Computed values

With r2SCAN meta-GGA, we obtain for Sr2LuPaO6 (space group P21/c) a V/N of 15.2 Å^3/atom.
Calculations on LaNbMnGe2 (space group I-4m2, #119) with r2SCAN meta-GGA yield a V/N of 20.5 Å^3/atom.
With r2SCAN+rVV10, we obtain for KYb(C2O4)2·4H2O (space group C2/c, #15) a V/N of 10.6 Å^3/atom.
Calculations on Mg(SH)Cl (space group P63mc, #186) with r2SCAN+rVV10 yield a V/N of 18.5 Å^3/atom.
Calculations on SmPd2Ga (space group Pnma, #62) with r2SCAN meta-GGA yield a V/N of 18.7 Å^3/atom.
Calculations on ordered Sr0.5Ca0.5RuO4 (space group P-3m1, #164) with r2SCAN meta-GGA yield a V/N of 17.7 Å^3/atom.
Calculations on iron(IV) fluoride (space group P21/c, #14) with r2SCAN+U+rVV10 yield a V/N of 11.8 Å^3/atom.
With r2SCAN+rVV10, we obtain for Cs2WSe4 (space group Pnma, #62) a V/N of 36.1 Å^3/atom.
Calculations on Cs2ZrI4Br2 (space group C2/m, #12) with r2SCAN+rVV10 yield a V/N of 40.4 Å^3/atom.
With r2SCAN meta-GGA, we obtain for Y2Zn5Ga3 (space group P-4m2, #115) a V/N of 17.9 Å^3/atom.
Calculations on GdAu2 (space group I4/mmm, #139) with r2SCAN meta-GGA yield a V/N of 21.4 Å^3/atom.
Calculations on CePtAl2 (space group Cmcm, #63) with r2SCAN meta-GGA yield a V/N of 20.8 Å^3/atom.